Calculated properties

1. wurtzite AlN in P6$_{3}$mc, nearest-neighbor Ti$_\text{Al}$–Ge$_\text{Al}$ pair, charge +1, spin 1/2, about Cs symmetry, nucleus: Al with 4 N at 1.87 to 1.90 Å, 3.16 Å from the atom with the most spin, mean of 2 alike: HSE06 (remark: the isotropic part lacks core polarization) isotropic ²⁷Al hyperfine coupling a 10.4 MHz, axial ²⁷Al hyperfine coupling b (A∥ = a + 2b) 0.95 MHz
2. θ-Al$_{2}$O$_{3}$, nearest-neighbor Mg$_\text{Al}$–F$_\text{O}$ pair, charge -1, spin 1/2, on the O site with 3 Al at a mean 1.83 Å and the Al site with 6 O at a mean 1.93 Å, about C1 symmetry, nucleus: Al with 3 O at 1.77 to 1.80 Å and 1 F at 1.89 Å, with the most spin: r²SCAN on HSE06 geometries (remark: this charge is never the stable one; the isotropic part lacks core polarization) isotropic ²⁷Al hyperfine coupling a 583 MHz, axial ²⁷Al hyperfine coupling b (A∥ = a + 2b) 25.9 MHz
3. HfO$_{4}$Zr in Pc, nearest-neighbor W$_\text{Hf}$–Al$_\text{Zr}$ pair, polar orthorhombic phase, Hf and Zr in alternate (001) planes, charge +2, spin 1/2, about C1 symmetry, nucleus: Al with 6 O at 1.92 to 1.99 Å, part of the defect, 1.93 Å from the atom with the most spin: DD-PBE0 on HSE06 geometries (remark: the isotropic part lacks core polarization) isotropic ²⁷Al hyperfine coupling a -26.6 MHz, axial ²⁷Al hyperfine coupling b (A∥ = a + 2b) 0.94 MHz